Computed values

Task: estimate the rev-vdW-DF2//r2SCAN+rVV10 result for H2S/SrO-terminated tetragonal SrTiO3(001) (clean) (intact molecule, surface coverage 0.83 nm^-2) (remark: not checked against measurements; the real surface's reconstruction is left out; at best metastable, as a reacted form is lower in r2SCAN+rVV10).
Answer: E_slab+ads − E_slab − E_ads,free -0.41 eV

Q: What does RPA@PBEsol//r2SCAN+rVV10 give for CH4 precursor or reactant on a fluorinated monoclinic HfO2(-111) surface with 18.3 fluorine atoms per nm² (intact molecule, surface coverage 0.76 nm^-2) (remark: not checked against measurements; the surface is metastable, as it has a lower form)?
A: The E_slab+ads − E_slab − E_ads,free is -0.12 eV.